First-principles data

Compound  Space group  System  Functional  Remark  Result
orthorhombic MgH2OCl2  Pnma, no. 62  -  HSE12  -  calculated direct band gap 7.365 eV
ZnWO4  -  (001) film, about 8 Å thick ({101} on the underlying tetragonal axes), with S for the outermost O  DFT-PBEsol  -  E_vac − E_CBM 5.54 eV
Au3Sn2Bi  P21/m  (010) surface, 8.4 Å film  r2SCAN+SOC  doubtful: it includes the strain energy of another functional's geometry  surface energy per unit area 0.55 J/m^2
rhombohedral MgCd3TeSe3  R3m, no. 160  -  hybrid DFT (HSE06)  -  average volume per atom 29.9 Å3/atom
trigonal MnCu3Al6(11-20)  P3m1, no. 156  8.2 Å film  DFT-PBEsol  -  work function φ 4.58 eV
tetragonal AgTlI2(100)  I4/mcm, no. 140  8.2 Å film  hybrid DFT (HSE06)  -  calculated direct band gap 2.534 eV
CuAl2-type FeGe2  -  substitutional Sb impurity at the Fe site, 1 in 8  r2SCAN+rVV10  doubtful: it includes the strain energy of another functional's geometry  substitutional energy 2.92 eV
triclinic Rb5K3Th2Se8  P1, no. 1  -  hybrid DFT (HSE06)  -  enthalpy of formation -1.51 eV per atom
monoclinic Na2Tl3Br5  C2/m, no. 12  -  DFT-PBEsol  -  incompressibility 19 GPa
YRhH6  R-3m  Sr substituting for Y, 1 in 8  hybrid DFT (HSE06)  -  calculated widest gap in the density of states around EF 1.808 eV; calculated gap between the highest occupied and lowest unoccupied levels 0.000 eV
zircon-type LuVO4(100)  -  7.0 Å film  DFT (r2SCAN)  -  E_vac − E_CBM 4.28 eV
IrPd2AgO6  R3  -  DFT (r2SCAN)  -  density of electronic states g(E) within roughly 0.4 eV on either side of the Fermi level 0.589 states/eV per atom; VRH shear modulus G 21.24 GPa; E_VRH 61.03 GPa; single-crystal elastic constant C11 247.6 GPa; single-crystal elastic constant C12 159.2 GPa; single-crystal elastic constant C13 129.8 GPa
rhombohedral SnGe3Se3Te  R3m, no. 160  -  DFT (LDA)  doubtful: the gap is so narrow that the bands may be inverted  directionally averaged hole effective mass (harmonic mean) 0.395 mₑ
TiTa  Cmmm  -  EAM (force field)  -  average volume per atom 17.9 Å3/atom
triclinic Gd3CuO6(110)  P-1, no. 2  5.9 Å film  LDA+U+SOC  doubtful: it includes the strain energy of another functional's geometry  surface energy per unit area 1.05 J/m^2
triclinic AuBiSbF12  P1, no. 1  -  r2SCAN+D3(BJ)  -  average volume per atom 14.5 Å3/atom